First-principles data

compound  symmetry  case  functional  electron band mass [m_0]
lithium magnesium gallium oxide (LiMg6GaO8)  P4/mmm  under uniaxial strain of +2% in the [110] direction, other dimensions fixed  MS2  0.41